Computed values

Formula	Space group	Case	Functional	Result
PdGe	P213	at 5 GPa	PBEsol	lowest zone-center optical phonon frequency (negative if imaginary) 67.55 cm^-1
tetragonal Cs2 Se4 Tl1 V1	I4̄2m	-	r2SCAN	lowest zone-center optical phonon frequency (negative if imaginary) 30.08 cm^-1
Cd3ZnSe4	R3m	-	PBEsol	lowest zone-center optical phonon frequency (negative if imaginary) 28.24 cm^-1; direction-averaged lattice contribution to the thermal conductivity at room temperature 4.672 W/mK; 300 K lattice thermal conductivity (LTC) transverse to the c axis 4.769 W/mK; isotropic average of the lattice thermal conductivity tensor at room temperature in the absence of isotopic disorder 4.762 W/mK
tetragonal As1 Ga1 S4	I4̄	lattice fixed to that of InAsS₄	r2SCAN+D4	lowest zone-center optical phonon frequency (negative if imaginary) 86.58 cm^-1; mean clamped-ion dielectric constant 5.186; polarization-averaged long-wavelength refractive index 2.277; linear birefringence (e-ray index minus o-ray index) 0.099